Computed values

Task: estimate the DFT-r2SCAN result for wurtzite-structure Zn0.67Mg0.33O with 4.17% cation-site occupancy by indium and 2.08% charge-compensating metal-site vacancies (no applied stress, one SQS realization with cell contents Zn29Mg16In2O48, uniformly poled (one domain)) (remark: not checked against measurements).
Answer: piezoelectric constant e31 -0.54 C/m², piezoelectric constant e15 -0.42 C/m² and piezoelectric constant e31,f of a clamped film -1.69 C/m²